With SevenNet-0 (machine-learned potential), we obtain for BiLiO3 [R-3] a lowest zone-center optical phonon frequency (negative if imaginary) of 84.00 cm⁻¹. Calculations on GaAl2As3 [I-4m2] ((110) in-plane biaxial strain of +3%) with GFN1-xTB (tight binding) yield a lowest zone-center optical phonon frequency (negative if imaginary) of 58.02 cm⁻¹. With MACE-MPA-0 (machine-learned potential), we obtain for Mn2KAs2 [I4/mmm] (remark: not the ground state) a lowest zone-center optical phonon frequency (negative if imaginary) of 87.29 cm⁻¹. With PBE, we obtain for TiSiO4 [Cmmm] a lowest zone-center optical phonon frequency (negative if imaginary) of 68.09 cm⁻¹. Calculations on a sheet of ZnGeCl6 (on the lattice of ZnGeBr6) with PET-OMAD-S (machine-learned potential) yield a lowest zone-center optical phonon frequency (negative if imaginary) of 65.79 cm⁻¹. With PET-OMat-S (machine-learned potential), we obtain for MoFeCuIn [P4mm] a lowest zone-center optical phonon frequency (negative if imaginary) of 125.0 cm⁻¹. With PET-OMAD-S (machine-learned potential), we obtain for ordered Ta0.5Nb0.5C [P-3m1] a lowest zone-center optical phonon frequency (negative if imaginary) of 130.1 cm⁻¹. Calculations on Y2ScInN4 [R3m] with PET-OMat-S (machine-learned potential) yield a lowest zone-center optical phonon frequency (negative if imaginary) of 86.06 cm⁻¹.